Computed values

Compound	Symmetry	System	Theory	Result	measured
HfTiS2Se2	-	atomically thin sheet, +1.5% uniaxial strain along a shortest lattice vector, other dimensions held	r2SCAN	electron affinity χ 5.45 eV	-
ZrRuN2	P4/mmm	-	HSE06	magnetic moment 0.07 μB per atom	-
VPtS2Se2	-	atomically thin sheet, on the lattice of SnPtS2Se2	HSE06	largest on-site spin moment 1.380 Bohr magnetons	-
Zn2SnGeO6	R3	-	LDA	ΔEf -1.90 eV atom⁻¹	-
ZrO2	P4_2/nmc	+2.4% uniaxial strain along [001], other dimensions held	PBE+SOC	calculated lowest direct bandgap 4.182 eV	ZrO2 (tetragonal, P42/nmc): smallest direct gap 5.87 eV (film, nanostructure, 5 nm layers in Al2O3 nanolaminate, Al2O3 absorption subtracted, optical transmission and reflection)
Ru2GeSi	P2_1	+1.5% uniaxial strain along [010]	r2SCAN	strain energy Es 1.644 meV/atom; applied uniaxial stress (σ > 0 for tension) 2.506 GPa	-
MnFe2CoNi8	C2/m	-	SevenNet-0 (machine-learned potential)	volume 11.1 A^3/atom	-
IrCo5	Amm2	+1% biaxial strain in the (100) plane	PBE	magnetic moment 1.39 μB per atom	-